| Formula | Symmetry | Case | experimental value | Functional | Remark | Result |
|---|---|---|---|---|---|---|
| MgInAlO4 | Imma | Ge_Al, 1 in 4 | - | SCAN | doubtful: it includes the strain energy of another functional's geometry | substitution energy 5.79 eV |
| Ru2ZnGe | P4/mmm | (110)-oriented surface, 8.4 Å film | - | DFT-PBEsol | - | work function 4.80 eV |
| Sn3Ge5 | R3 | - | - | SevenNet-0 (machine-learned potential) | - | formation energy 0.12 eV/atom |
| ordered Sc0.5In0.5N | P3m1 | - | - | DFT-PBEsol | - | calculated smallest direct gap 1.471 eV |
| Ni3Sb4 | C2/m | (001)-oriented surface, 5.2 Å film | - | DFT-PBEsol | - | density of states within about 0.2 eV of the Fermi level 0.446 states/eV per atom |
| Al2NP | P3m1 | Hg substituting for Al (3-fold site), 1 in 18 | - | DFT-PBE | - | substitution energy 2.01 eV |
| MoCr3B4 | Amm2 | - | - | MACE-MPA-0 (machine-learned potential) | - | bulk modulus 316 GPa |
| cristobalite-type aluminium orthophosphate | I-4 | - | AlPO4 (berlinite (α-quartz type), P3121): density 2.618 g/cm³ (298 K, X-ray diffraction) | DFT-PBE | - | lattice constant a 5.079 Å; lattice constant c 7.460 Å; density 2.104 g/cm³; mean distance to the nearest neighbour 1.578 Å; mean distance from P to its 4 nearest neighbours 1.542 Å |
| scandium orthotantalate (ScTaO4) | I-4m2 | (100)-oriented surface, 7.8 Å film | - | DFT-r2SCAN | - | electron affinity 3.37 eV |
| ZrTaNb2N4 | P3m1 | (11-20)-oriented surface, 7.5 Å film | - | r2SCAN+D3(BJ)-ATM | doubtful: it includes the strain energy of another functional's geometry | surface energy 2.94 J/m2 |
| Sb3GaSe4Te2 | - | Te_Sb× (next to 6 Se) in a sheet, 20-atom cell, from the pure elements | - | DFT-PBE | - | formation energy 1.16 eV |
| Ta2WNb3C3N3 | P31m | - | - | WC | - | density of states within about 0.4 eV of the Fermi level 0.364 states/eV per atom |
| GaBNSb | P3m1 | - | - | PET-MAD-S 1.6 (machine-learned potential) | - | lowest optical phonon at the zone centre (negative if imaginary) 90.36 cm⁻¹ |
| HfTaTe4 | P2/m | - | - | DFT (LDA) | doubtful: it includes the strain energy of another functional's geometry | formation energy -0.55 eV/atom |
| Sn4P4IBr3 | P1 | - | - | DFT-PBEsol | - | mean electron effective mass 0.33 m_e |
| Pt2Pd3 | Immm | - | - | DFT-PBE | - | lattice constant a 2.785 Å; lattice constant b 3.964 Å; lattice constant c 13.93 Å; density 15.33 g/cm³; mean distance to the nearest neighbour 2.780 Å; shortest distance between two atoms 2.774 Å |